{"compound": "MoO2* → MoO* + O* on Mo(110) precovered with 7.1 C/nm²", "system": "1.12 nm² cell", "method": "RPBE//rev-vdW-DF2", "remark": "the layer has a lower arrangement that the search missed; the surface itself rearranges; the search may have missed a lower arrangement of the layer; may include a further rebuilding of the surface; the clean surface's value is doubtful", "energy of the transition state less that on the clean surface, both relative to the gas [eV]": -0.30}
{"compound": "reaction Ir(EtCp)(chd)* → Ir(cyclo[CH2CHCHCHCHCH])(EtCp)* + H* on Ir(211) precovered with 1.6 (EtCp) per nm²", "system": "1.82 nm² cell, chd: 1,3-cyclohexadiene", "method": "rev-vdW-DF2", "remark": "this method missed its lab check on clean surfaces' barriers; it binds differently on the clean surface; the clean surface's value is doubtful", "energy of the transition state less that on the clean surface, both relative to the gas [eV]": 2.12}
{"compound": "the reaction SiH3CH3* → SiH2CH3* + H* on Si-terminated C54-TiSi2(111) precovered with 17.6 Ti per nm²", "system": "1.36 nm² cell", "method": "optB88-vdW//rev-vdW-DF2", "remark": "the same calculation in rev-vdW-DF2 missed its lab check on clean surfaces' barriers; the program warned about an electronic state; it binds differently on the clean surface; the clean surface's value is doubtful", "energy of the transition state less that on the clean surface, both relative to the gas [eV]": -1.75}
{"compound": "cleavage of Si3H8* into SiH3SiHSiH3* + H* on a TaSi2(10-12) slab terminated by Si and pre-covered by 7.9 CH3 per nm²", "system": "1.53 nm² cell", "method": "r2SCAN+rVV10//rev-vdW-DF2", "remark": "the same calculation in rev-vdW-DF2 missed its lab check on clean surfaces' barriers; the layer has a lower arrangement that the search missed; the saddle has no imaginary mode on a rigid slab; the surface itself rearranges; counts from the reactant's rearranged layer; the top may be too high, as its layer is in a higher form than the reactant's; the saddle is mainly another motion than the bond's breaking; it binds differently on the clean surface; further bonds break past the saddle", "energy of the transition state less that on the clean surface, both relative to the gas [eV]": 2.14}
{"compound": "Mo(CH3NCH2)* → Mo* + CH3NCH2* on the Si-terminated Mo3Si(110) surface with 17.7 Si nm⁻² preadsorbed", "system": "1.35 nm² cell", "method": "optB88-vdW//rev-vdW-DF2", "remark": "the same calculation in rev-vdW-DF2 missed its lab check on clean surfaces' barriers; the barrier may be too high, as the path starts above the reactants' lowest state; the search may have missed a lower arrangement of the layer; only an estimate, as no saddle converged", "energy of the transition state less that on the clean surface, both relative to the gas [eV]": -0.11}
{"compound": "step RuF5* + H* → RuF4* + HF* on Ru(0001) with a preadsorbed H coverage of 11.8 nm⁻²", "system": "1.02 nm² cell", "method": "rev-vdW-DF2", "remark": "this method missed its lab check on clean surfaces' barriers; only an estimate, as no saddle converged; the clean surface's value is doubtful", "energy of the transition state less that on the clean surface, both relative to the gas [eV]": 1.52}
{"compound": "surface reaction SiH2Cl2(ads) → SiH2Cl(ads) + Cl(ads) on Ni/Si-terminated NiSi(111) initially covered with PF3 at 2.6 per nm²", "system": "1.16 nm² cell", "method": "optB88-vdW//rev-vdW-DF2", "remark": "the same calculation in rev-vdW-DF2 missed its lab check on clean surfaces' barriers; the saddle is mainly another motion than the bond's breaking; the clean surface's value is doubtful", "energy of the transition state less that on the clean surface, both relative to the gas [eV]": 0.23}
{"compound": "surface reaction CH3CH2OH_ads → CH3CHOH_ads + H_ads on Rh(111) with 3.0 × 10¹⁴ cm⁻² of preadsorbed CH2CHCH2", "system": "1.01 nm² cell", "method": "RPBE//rev-vdW-DF2", "remark": "it binds differently on the clean surface", "energy of the transition state less that on the clean surface, both relative to the gas [eV]": 0.64}
{"compound": "SiH4* → SiH3* + H* on a RuSi(110) slab (CsCl type, Ru/Si-terminated) with a preadsorbed Si coverage of 14.4 nm⁻²", "system": "0.97 nm² cell", "method": "optB88-vdW//rev-vdW-DF2", "remark": "the same calculation in rev-vdW-DF2 missed its lab check on clean surfaces' barriers; the surface itself rearranges; it binds differently on the clean surface", "energy of the transition state less that on the clean surface, both relative to the gas [eV]": 1.66}
{"compound": "surface reaction Al(CH3CH(CH2)CH3)3* -> Al(CH3CH(CH2)CH3)2* + CH3CH(CH2)CH3* on Al3Sc(111) terminated by both Al and Sc, precovered with 5.4 I per nm²", "system": "2.03 nm² cell", "method": "optB88-vdW//rev-vdW-DF2", "remark": "the same calculation in rev-vdW-DF2 missed its lab check on clean surfaces' barriers; the saddle has no imaginary mode on a rigid slab; it binds differently on the clean surface", "energy of the transition state less that on the clean surface, both relative to the gas [eV]": 1.29}
{"compound": "reaction SiH3N(CH3)2* → N(CH3)2* + SiH3* on Si-terminated tetragonal MoSi2(112) precovered with 3.6 (Cp) per nm²", "system": "1.65 nm² cell", "method": "RPBE//rev-vdW-DF2", "remark": "the layer rearranges into a higher form than its reference, and a lower one may exist; the search may have missed a lower arrangement of the layer; it binds differently on the clean surface; the clean surface's cell may differ in width", "energy of the transition state less that on the clean surface, both relative to the gas [eV]": 2.70}
{"compound": "reaction NiCp(NO)* → Ni(cyclo[CCHCHCHCH])(NO)* + H* on Si-terminated NiSi2(111) precovered with 15.6 Ni per nm²", "system": "1.15 nm² cell", "method": "optB88-vdW//rev-vdW-DF2", "remark": "the same calculation in rev-vdW-DF2 missed its lab check on clean surfaces' barriers; it binds differently on the clean surface", "energy of the transition state less that on the clean surface, both relative to the gas [eV]": -1.30}
{"compound": "decomposition of AlCl2F* to AlCl2* + F* on Al/Ir-terminated IrAl(110) preloaded with 11.7 F/nm²", "system": "1.02 nm² cell", "method": "r2SCAN+rVV10//rev-vdW-DF2", "remark": "the same calculation in rev-vdW-DF2 missed its lab check on clean surfaces' barriers; the layer has a lower arrangement that the search missed; the surface itself rearranges; the layer rearranges into a higher form than its reference, and a lower one may exist; may include a further rebuilding of the surface; only an estimate, as no saddle converged; the clean surface's value is doubtful", "energy of the transition state less that on the clean surface, both relative to the gas [eV]": 0.74}
{"compound": "reaction Cu(Me-amd)* → Cu(CH3NC(CH3)NCH2)* + H* on Al-terminated θ-CuAl2(001) precovered with 21.9 Cu per nm²", "system": "1.46 nm² cell, Me-amd: N,N'-dimethylacetamidinate", "method": "RPBE//rev-vdW-DF2", "remark": "the layer has a lower arrangement that the search missed; the surface itself rearranges; counts from the reactant's rearranged layer; the top may be too high, as its layer is in a higher form than the reactant's; the layer is metastable; the clean surface was searched harder than the layer; the clean surface's value is doubtful", "energy of the transition state less that on the clean surface, both relative to the gas [eV]": 0.86}
{"compound": "the reaction CoH(PF3)4* → CoH(PF3)3* + PF3* on Co/Si-terminated CoSi(100) precovered with 2.6 N(CH3)2 per nm²", "system": "1.56 nm² cell", "method": "r2SCAN+rVV10//rev-vdW-DF2", "remark": "the same calculation in rev-vdW-DF2 missed its lab check on clean surfaces' barriers; the energy of spin polarization is rev-vdW-DF2's; only an estimate, as no saddle converged; the slab's lower magnetic state isn't used; the clean surface's value is doubtful", "energy of the transition state less that on the clean surface, both relative to the gas [eV]": 0.71}
{"compound": "reaction Ni(iPr-amd)2* → Ni(CH3CH(CH3)NC(CH3)NC(CH3)CH3)(iPr-amd)* + H* on Al/Ni-terminated NiAl(110) precovered with 0.6 iPr-amd per nm²", "system": "1.64 nm² cell, iPr-amd: N,N'-diisopropylacetamidinate", "method": "optB88-vdW//rev-vdW-DF2", "remark": "the same calculation in rev-vdW-DF2 missed its lab check on clean surfaces' barriers; the clean surface was searched harder than the layer; it binds differently on the clean surface", "energy of the transition state less that on the clean surface, both relative to the gas [eV]": 0.52}
{"compound": "the reaction AlH(CH3)2* → AlH(CH3)* + CH3* on Al/Rh-terminated RhAl(110) precovered with 11.9 F per nm²", "system": "1.01 nm² cell", "method": "rev-vdW-DF2", "remark": "this method missed its lab check on clean surfaces' barriers; the layer has a lower arrangement that the search missed; the surface itself rearranges; may include a further rebuilding of the surface; it binds differently on the clean surface; the clean surface's value is doubtful", "energy of the transition state less that on the clean surface, both relative to the gas [eV]": -0.69}
{"compound": "reaction Ti(N(CH3)2)2Cl2* → Ti(N(CH3)2)Cl2* + N(CH3)2* on Al-terminated γ-TiAl(110) precovered with 3.7 CH3CH(CH2)CH3 per nm²", "system": "1.37 nm² cell", "method": "RPBE//rev-vdW-DF2", "remark": "the surface itself rearranges; the layer rearranges into a higher form than its reference, and a lower one may exist; may include a further rebuilding of the surface; it binds differently on the clean surface", "energy of the transition state less that on the clean surface, both relative to the gas [eV]": 4.90}
{"compound": "reaction Ta(N(CH3)2)2* → Ta(N(CH3)2)* + N(CH3)2* on Al-terminated Al3Ta(110) precovered with 17.2 Al per nm²", "system": "1.4 nm² cell", "method": "optB88-vdW//rev-vdW-DF2", "remark": "the same calculation in rev-vdW-DF2 missed its lab check on clean surfaces' barriers; a lower path, on which other bonds change too, may exist; the clean surface was searched harder than the layer", "energy of the transition state less that on the clean surface, both relative to the gas [eV]": 0.00}
{"compound": "the reaction Ni(CH2CHCH2)(Cp)* → Ni(CH2CCH2)(Cp)* + H* on Ni-terminated δ-Ni2Si(100) (axes b < a < c) precovered with 5.7 CH3 per nm²", "system": "1.05 nm² cell", "method": "RPBE//rev-vdW-DF2", "remark": "the layer rearranges into a higher form than its reference, and a lower one may exist; it binds differently on the clean surface", "energy of the transition state less that on the clean surface, both relative to the gas [eV]": 1.14}